HSE06 gives a sheet of BSb (Fmm2) (3 layers) (remark: doubtful: the cells may differ in a second way, such as a distortion that only some of them made, so their differences needn't come from the stated change) an ionization potential of 5.07 eV.
GGA-PBEsol gives the (001) surface plane of Ge (Cmcm) (film thickness: 13.2 Å, termination: H) an ionization potential of 4.20 eV.
GGA-PBEsol gives the (10-11) surface plane of Mg2CaSb2 (P-3m1) (film 14.2 angstroms in thickness) an ionization potential of 4.92 eV.
PBE+D3(BJ) gives an atomically thin sheet of GeS2 (P4_2/nmc) (1L) an ionization potential of 5.61 eV.
r2SCAN+rVV10 predicts that a sheet of InTe (R3m) (2 layers) has an ionization potential of 5.28 eV.
HSE06 gives an atomically thin sheet of CrSBr (Pmmn) (2-layer-thick film) an ionization potential of 6.93 eV.
RPBE+D3 predicts that the (11-20) surface plane of BeK4PAs (R3m) (film 5.7 angstroms in thickness) has an ionization potential of 1.90 eV.
GGA-PBEsol predicts that the (100) surface plane of monoclinic NiNaO2 (film 10.0 angstroms in thickness) has an ionization potential of 5.11 eV.